Computed values

According to r2SCAN + transition-state theory with a kT/h prefactor, a Si dangling bond back-bonded to three Si atoms near the SiO2/Si(001) interface (0.7 Å into the Si from interface 2, total charge +1, reaction: Si-H + H in a bond of the channel → bare Si + H2) (remark: one path at one site in one model; the reactants have a lower arrangement; the same calculation in HSE06 missed its lab check) has a common logarithm of the forward rate coefficient in s⁻¹, with zero-point correction, at 125 °C of 5.9 and a common logarithm of the forward rate coefficient in s⁻¹, with zero-point correction, at 400 °C of 9.0.